Calculated properties

At the transition-state theory on optB88-vdW//r²SCAN+rVV10 level, the reaction [C7H5O2]* + Hf(NMe2)4 → NMe2* + [C7H5O2]Hf(NMe2)3* (Hf(NMe2)4 = tetrakis(dimethylamido)hafnium) at a full inhibitor layer of benzoic acid (bound by PhCOOH + OH* → C7H5O2* + H2O; 5.0 per nm²) on non-crystalline HfO₂ with 6.7 surface OH groups per square nanometer (1.19 nm² periodic slab, gas held at 10 Pa) (remark: not checked against measurements; from a constrained structure, not a true saddle; one patch of a glass that a learned potential made; with estimated vibrations) shows a log10(k/s⁻¹) from the adsorbed state at 250 °C of -58.6. At the optB88-vdW//r²SCAN+rVV10 level, the reaction C6H5S* + H2 → PhSH + H* at a full inhibitor layer of benzenethiol (bound by PhSH → C6H5S* + ½ H2; 2.8 per nm²) on clean TiN (100) facet (surface cell area 1.78 nm²) (remark: r2SCAN+rVV10 missed its lab check on layers' densities and losses; other bonds change too) shows an E(separated products) − E(separated reactants) of 2.34 eV and a desorption energy of the gaseous by-product of 1.61 eV.